a free-standing (101) film of 6 cation layers cut from rutile (P42/mnm) TiO2, 2×1 cell, with 2 NH3 taken up on each face per 50 Å² cell / r2SCAN+rVV10 (remark: not checked against measurements; these methods wrongly put other TiO2 phases below rutile) / total energy minus the energies of bulk rutile (P42/mnm) and isolated NH3 at 0 K: 139.0 meV per cation